h-BN [P63/mmc], +2% equibiaxial strain in (0001), other strain components zero by rev-vdW-DF2 (remark: doubtful) -> orientationally averaged effective hole mass (harmonic average) 0.954 m0